Calculations on the (1 0 0) Rb2CdF2Cl2 surface (space group I4/mmm, no. 139) (6.9 Å film) with DFT (LDA) (remark: doubtful: it includes the strain energy of another functional's geometry) yield a surface energy per unit area of 0.44 J/m^2.
With hybrid DFT (HSE06), we obtain for the (1 1 0) FeCo2Pt5Ni2 surface (space group P4/mmm, no. 123) (7.6 Å film) (remark: doubtful: it includes the strain energy of another functional's geometry) a surface energy per unit area of 1.87 J/m^2.